Simulation summary

With PBEsol, we obtain for SrCuO2 (space group Cmcm) (at 10 GPa) a density of states N(E) averaged over approximately E_F ± 0.2 eV of 0.165 states/eV per atom.
With r2SCAN, we obtain for chalcopyrite zinc tin phosphide (-1% biaxial strain in the (001) plane) a volume per atom of 22 Å³/atom.